DFT results

## Pb2Zn2Se3Te [C2]
MACE-MPA-0 (machine-learned potential) results
enthalpy of formation: -0.47 eV per atom

## Ta7Cr [Cmmm, No. 65]
DFT-r2SCAN results
near-Fermi-level density of states (DOS, window half-width ≈ 0.2 eV): 1.234 states/eV per atom